Calculated properties

| Formula | Symmetry | Case | Functional | Remark | Result |
|---|---|---|---|---|---|
| orthorhombic TiTaPd2Si2 | Amm2 | keeping the TiTaNi2Si2 lattice | r2SCAN | - | lowest optical phonon at the zone centre (negative if imaginary) 114.3 cm⁻¹ |
| SnGe2STe2 | P3m1 | at 2 GPa | r2SCAN | - | lattice constant a 4.120 Å; lattice constant c 10.53 Å; density 5.913 g/cm³; mean distance to the nearest neighbour 2.770 Å; shortest distance from Ge to its first shell of neighbours 2.802 Å; longest distance from Ge to its first shell of neighbours 3.171 Å |
| BaSrCa2Si2 | Pmn21 | - | optB88-vdW | doubtful: it includes the strain energy of another functional's geometry | energy of formation -0.53 eV/atom |
| La5YAu4Zn2 | I4mm | - | r2SCAN+SOC | - | calculated band gap 0.00 eV |
| monoclinic SrZrAs2O8 | C2/m | - | r2SCAN | - | mean electronic relative permittivity 3.119; long-wavelength refractive index (mean over directions) 1.766 |
| Au2SnSb | R-3m | +1.5% biaxial strain in the (11-20) plane, other dimensions held | rMS-RPBEl | - | calculated band gap 0.00 eV |
| orthorhombic BaSrFe2Rh2P4 | C222 | - | HSE06 | - | bulk modulus 99 GPa |
| tetragonal CsRb2KH4 | P4/mmm | (001) plane strained biaxially by -3% | HSE06 | - | calculated smallest direct gap 3.156 eV; energy relative to the unstrained cell 4.968 meV/atom; mean in-plane stress, positive in tension -1.021 GPa |
| cubic LiTiRhPb | F-43m | under uniaxial strain of +1% in the [001] direction, other dimensions fixed | PBEsol | without LO-TO splitting | top optical phonon 382 cm-1 |
| Sr2P2O2S3 | C2/m | - | MACE-MPA-0 (machine-learned potential) | without LO-TO splitting | top optical phonon 869 cm-1 |
| Mg2LaPt2 | I4/mmm | - | PBEsol | - | phonon-limited resistivity at 300 K 13.9 μΩ cm |
| rhombohedral RbTlO | R3m | - | r2SCAN+D3(BJ)-ATM | - | lowest optical phonon at the zone centre (negative if imaginary) 63.67 cm⁻¹; mean electronic relative permittivity 5.113; long-wavelength refractive index (mean over directions) 2.261 |
| ZrNbSn | I4/mmm | - | rVV10 | - | density of states within about 0.4 eV of the Fermi level 0.622 states/eV per atom |
| rhombohedral K3Cu3P2 | R-3m | pressurized to 4 GPa | PET-OMat-S+D3(BJ) (machine-learned potential) | without LO-TO splitting | top optical phonon 407 cm-1 |
| Pt2GeO6 | C2/m | - | PBEsol | doubtful: it includes the strain energy of another functional's geometry | energy of formation -0.87 eV/atom |
| orthorhombic In4GaP3Sb2 | Imm2 | - | HSE06 | - | mean electron mass 0.05 m_e |
| tetragonal Ti3Zn2Ge | P4/mmm | - | LAK | - | net moment 0.47 μB/atom |
| trigonal Ga2Al4N5P | P3m1 | - | PBEsol | - | elastic Debye temperature 652.2 K |
| monoclinic RbKAuSb | P21/m | - | LDA | - | mean electron mass 0.27 m_e |
| monoclinic Cs2Cd2SSe2 | C2/m | (100) plane strained biaxially by +1% | HSE06 | - | volume 34.8 Å³/atom |
| monoclinic Mg4NbVAs6 | Cm | - | LDA | doubtful: it includes the strain energy of another functional's geometry | energy of formation -0.26 eV/atom |
| hexagonal TiRhAl | P63/mmc | - | HISS | - | calculated band gap 0.00 eV |
| Sr3Ag2Sn2P4 | P-3m1 | - | HSE06 | - | density of states within about 0.4 eV of the Fermi level 0.194 states/eV per atom |
| wurtzite GaN | P63mc | +3% biaxial strain in the (10-10) plane | PET-MAD-S 1.6 (machine-learned potential) | - | energy relative to the unstrained cell 24.12 meV/atom; mean in-plane stress, positive in tension 10.82 GPa |